Simulation summary

Sr2ScNbO6 [C2/m], +2.4% shear strain between [001] and [010] by r2SCAN => static dielectric constant 40.0